Ni4Cu (I4/m), (110) surface, 11.7 Å film by DFT (PBEsol) => total magnetic moment per atom 0.5 μB/atom
Li2UBr6 (C2/m) by r2SCAN+SOC => total magnetic moment per atom 0.2 μB/atom
Au5Ag2In3 (C2/c), (001) surface, 7.7 Å film by DFT (r2SCAN) => electronic DOS in a window of about ±0.2 eV centered on the Fermi energy 0.351 states/eV per atom
GaAl6As7 (R3), neutral Al vacancy (site 1 of 2), 56-atom cell by DFT (r2SCAN) => net magnetic moment of the simulation cell (spin only) 3 μB, maximum spin magnetic moment on a single atom 0.327 μB